[HSEsol] Hf2PSe2 (R-3m), Mo substituting for Hf, 1 in 14: density of states within about 0.4 eV of the Fermi energy = 0.226 states/eV per atom
[r2SCAN] InSc2YN4 (Imma), (110) facet, slab thickness = 6.9 Å: CBM depth below vacuum = 2.28 eV
[r2SCAN] SnCd2GeAs4 (I-42m), (100) facet, slab thickness = 14.7 Å: CBM depth below vacuum = 4.90 eV
[r2SCAN+rVV10] Bi2S2Te (R-3m), sheet, 3 layers: cleavage energy = 0.30 J/m^2
[r2SCAN] CoRuSc4 (I422), (100) facet, slab thickness = 9.4 Å: γ_surf = 1.20 J/m^2
[r2SCAN0] Al4Ga4N7P (Cm), neutral vacancy on the nitrogen sublattice (V_N) (site 7 of 7), 32-atom supercell: theoretical widest DOS gap near the Fermi level EF = 1.127 eV, theoretical occupied-unoccupied gap = 1.127 eV, total spin moment per cell = 1 μ_B, maximum spin magnetic moment on a single atom = 0.073 μ_B
[vdW-DF2] ZrP2O6F2 (P-3m1), sheet, 1 layer: ΔHf = -2.66 eV per atom
[DSH] Zn3Mg4O7 (R3): theoretical widest DOS gap near the Fermi level EF = 5.690 eV, theoretical occupied-unoccupied gap = 5.690 eV
[r2SCAN+SOC] ScTi2PtN (I4/mcm), (100) surface, 5.7 Å film (remark: doubtful: it includes the strain energy of another functional's geometry): γ_surf = 2.03 J/m^2
[HSE06] Mg2HgZnSe4 (I-42m), (100) surface, 14.8 Å film: theoretical direct gap Eg,dir = 2.186 eV
[HSE06] Y₂C₃N₆ (C2/m, No. 12), Mn-for-Y substitution, sublattice concentration 1/6 (remark: doubtful: it includes the strain energy of another functional's geometry): substitution energy = 6.09 eV
[PBEsol] SnGe3 (I-42d), (110) surface, 6.3 Å film, hydrogen-capped: ionisation energy = 4.57 eV
[HSE06] AlSr2GeAs (P21/m): theoretical band gap = 0.61 eV
[HSE06] SnGa2CdO6 (C2/c), (001) facet, slab thickness = 5.5 Å: ionisation energy = 7.06 eV
[r2SCAN] NiPdCo3 (Cmcm), (001) facet, slab thickness = 8.1 Å: electron work function = 4.82 eV
[r2SCAN] VTi2Si2Ge (Cmmm): volume = 14.3 Å³ per atom